{"compound": "Sr2MgO2I2", "space_group": "C2/m", "system": "+1% biaxial strain in the (001) plane", "method": "hybrid DFT (HSE06)", "volume [Å³/atom]": 25.5}